Crystal; Space group; Method; Result
D019 SnFe₃; -; r²SCAN; "√⟨u²⟩ per Cartesian component for Fe at 298 K 0.090 Å; √⟨u²⟩ per Cartesian component for Sn at 298 K 0.076 Å"
Li2GeF6; P42/mnm; r²SCAN; "√⟨u²⟩ per Cartesian component for Li at 298 K 0.123 Å; √⟨u²⟩ per Cartesian component for Ge at 298 K 0.076 Å; √⟨u²⟩ per Cartesian component for F at 298 K 0.104 Å"
Na4Al3Ge3O12Cl; P-43n; r²SCAN; "√⟨u²⟩ per Cartesian component for Na at 298 K 0.128 Å; √⟨u²⟩ per Cartesian component for Al at 298 K 0.084 Å; √⟨u²⟩ per Cartesian component for Ge at 298 K 0.082 Å; √⟨u²⟩ per Cartesian component for O at 298 K 0.107 Å; √⟨u²⟩ per Cartesian component for Cl at 298 K 0.146 Å"
VYO₃; Pnma; r²SCAN+U; "√⟨u²⟩ per Cartesian component for Y at 298 K 0.066 Å; √⟨u²⟩ per Cartesian component for V at 298 K 0.056 Å; √⟨u²⟩ per Cartesian component for O at 298 K 0.072 Å"
PdGeF₆; P3̄1c; r²SCAN; "√⟨u²⟩ per Cartesian component for Pd at 298 K 0.084 Å; √⟨u²⟩ per Cartesian component for Ge at 298 K 0.076 Å; √⟨u²⟩ per Cartesian component for F at 298 K 0.107 Å"
LaCrO3; R-3c; r²SCAN+U; "√⟨u²⟩ per Cartesian component for La at 298 K 0.070 Å; √⟨u²⟩ per Cartesian component for Cr at 298 K 0.052 Å; √⟨u²⟩ per Cartesian component for O at 298 K 0.087 Å"
Ti3Si; P42/n; r²SCAN; "√⟨u²⟩ per Cartesian component for Ti at 298 K 0.075 Å; √⟨u²⟩ per Cartesian component for Si at 298 K 0.070 Å"
Sc2Te3; C2/m; r²SCAN+rVV10; "√⟨u²⟩ per Cartesian component for Sc at 298 K 0.105 Å; √⟨u²⟩ per Cartesian component for Te at 298 K 0.099 Å"
Pb2(BO3)Br; P321; r²SCAN; "√⟨u²⟩ per Cartesian component for Pb at 298 K 0.117 Å; √⟨u²⟩ per Cartesian component for B at 298 K 0.113 Å; √⟨u²⟩ per Cartesian component for O at 298 K 0.134 Å; √⟨u²⟩ per Cartesian component for Br at 298 K 0.175 Å"
TaBa₃NaS₆; R3̄c; r²SCAN+rVV10; "√⟨u²⟩ per Cartesian component for Na at 298 K 0.134 Å; √⟨u²⟩ per Cartesian component for Ba at 298 K 0.101 Å; √⟨u²⟩ per Cartesian component for Ta at 298 K 0.089 Å; √⟨u²⟩ per Cartesian component for S at 298 K 0.099 Å"
VSr₂O₄Cl; Pbcm; r²SCAN; "√⟨u²⟩ per Cartesian component for Sr at 298 K 0.092 Å; √⟨u²⟩ per Cartesian component for V at 298 K 0.075 Å; √⟨u²⟩ per Cartesian component for O at 298 K 0.100 Å; √⟨u²⟩ per Cartesian component for Cl at 298 K 0.140 Å"
GaGeO₃; P3̄1m; r²SCAN; "√⟨u²⟩ per Cartesian component for Ga at 298 K 0.067 Å; √⟨u²⟩ per Cartesian component for Ge at 298 K 0.060 Å; √⟨u²⟩ per Cartesian component for O at 298 K 0.075 Å"
O3-VNaS₂; R3̄m; r²SCAN; "√⟨u²⟩ per Cartesian component for Na at 298 K 0.119 Å; √⟨u²⟩ per Cartesian component for V at 298 K 0.090 Å; √⟨u²⟩ per Cartesian component for S at 298 K 0.087 Å"
WScO₄; Cmmm; r²SCAN+U; "√⟨u²⟩ per Cartesian component for Sc at 298 K 0.067 Å; √⟨u²⟩ per Cartesian component for W at 298 K 0.055 Å; √⟨u²⟩ per Cartesian component for O at 298 K 0.075 Å"
Y2FeRuO7; Imma; r²SCAN+U; "√⟨u²⟩ per Cartesian component for Y at 298 K 0.079 Å; √⟨u²⟩ per Cartesian component for Fe at 298 K 0.064 Å; √⟨u²⟩ per Cartesian component for Ru at 298 K 0.054 Å; √⟨u²⟩ per Cartesian component for O at 298 K 0.075 Å"
PbSbF₇; P1̄; r²SCAN+rVV10; "√⟨u²⟩ per Cartesian component for Pb at 298 K 0.129 Å; √⟨u²⟩ per Cartesian component for Sb at 298 K 0.097 Å; √⟨u²⟩ per Cartesian component for F at 298 K 0.133 Å"